Simulation summary

1. MoO(P2O7) [C2/m]: r²SCAN+rVV10 electric field gradient Vzz at Mo -5.28 ×10²¹ V/m², EFG asymmetry parameter η at the Mo site 0.65, absolute value of the nuclear quadrupole coupling constant of molybdenum 2.81 MHz, Mo NQR frequency ν_NQR (highest line) 0.787 MHz
2. HfPt6Sb [P4/mmm]: r2SCAN meta-GGA electronic density of states N(EF) with SO coupling 0.43 per eV per atom